Calculated properties

At the r2SCAN+U level, sodium cuprate(III) (NaCuO2) in Cmcm, orthorhombic shows a four-phonon scattering fraction for heat-carrying modes at 300 K from the Boltzmann transport equation with r2SCAN+U of 16.1 %.
According to r²SCAN, the BaNi2Ge2(105) surface in I4/mmm, tetragonal (spin polarisation off) has a work function Φ of 2.88 eV.
According to r²SCAN, the Ruddlesden-Popper distrontium titanate(110) surface has a specific surface energy of 1.00 J m⁻².
According to r2SCAN+rVV10, MgAs4 in P41212, tetragonal (temperature: 300) has a κL along c at 300 K (r2SCAN-BTE) of 2.84 W m⁻¹ K⁻¹.
At the vdW-DF-cx level, CaYTe2 in P-3m1, trigonal shows a volume of 29.6 Å^3/atom.
At the r²SCAN level, Al4C2SeS in I-4 shows a phonon thermal conductivity κph in the direction where it is highest, from the Boltzmann equation with r2SCAN at 300 K of 34.96 W m⁻¹ K⁻¹ and a r2SCAN isotope effect P = (κ_pure − κ_nat)/κ_nat on the lattice thermal conductivity at 300 K of 7.5 %.
According to r2SCAN+rVV10, GaAlN2 in Pmn21 has a volume of 10.8 Å^3/atom.
According to r²SCAN, NpMn2 in Fd-3m has an avg. imaginary dielectric constant from band-to-band transitions (800–2500 nm) of 51.5, an average 700–1350 nm optical absorption per particle volume for a small spherical nanoparticle in water of 2.6 μm² per μm³ and an average 400–700 nm optical absorption per particle volume for a small spherical nanoparticle in water of 13.2 μm² per μm³.
According to r²SCAN, LiPdH2 in R-3m, rhombohedral has a magnetic moment of 0.00 Bohr magnetons per atom.
According to r²SCAN, Pd3Zn4 in I4/mmm, tetragonal has a formation energy of -0.51 eV per atom.
At the r²SCAN level, the Pd5GaAs(111) surface in P4/mmm, tetragonal shows a specific surface energy of 1.45 J m⁻².
At the r2SCAN+rVV10 with independent particles and G0W0's gap, where absorption reaches 1 per μm level, chalcopyrite lithium indium ditelluride (gap: G0W0, wavelength: 589, thickness: 500) shows a photon energy at α = 1 × 10⁴ cm⁻¹ of 2.81 eV.
According to r²SCAN, Li4ZnAlAs3 in Cm has a magnetic moment of 0.00 Bohr magnetons per atom.
According to r²SCAN, Sr3WO6 in P21/c (temperature: 300) has a phonon thermal conductivity κph in the direction where it is highest, from the Boltzmann equation with r2SCAN at 300 K of 1.93 W m⁻¹ K⁻¹, a κL (avg., isotopically pure, 300 K, r2SCAN-BTE) of 1.78 W m⁻¹ K⁻¹, a τ_4ph⁻¹/τ_tot⁻¹ for heat-carrying modes (r2SCAN-BTE, T = 300 K) of 19.0 %, a phonon MFP at 50% of cumulative κL at 300 K from the Boltzmann transport equation with r2SCAN of 13.6 nm, a κph,a (300 K, r2SCAN BTE) of 1.69 W m⁻¹ K⁻¹ and a lattice contribution to the thermal conductivity along b at 300 K (Boltzmann transport, r2SCAN meta-GGA) of 1.73 W m⁻¹ K⁻¹.
According to phonons at Γ and the response to a field (r2SCAN), CuInSiTe4 in I-4, tetragonal (temperature: 900, bands: hse06, carriers: electrons, doping: 19) has a static dielectric constant εs (AMSET input) of 12.5 and a polar phonon effective energy ħω_eff of 20 meV.
According to phonons at Γ and the response to a field (r2SCAN), ZnAl2GeSb4 in I-42m, tetragonal (temperature: 600, bands: hse06, carriers: electrons, doping: 19) has a static dielectric constant εs (AMSET input) of 14.7 and a polar phonon effective energy ħω_eff of 32 meV.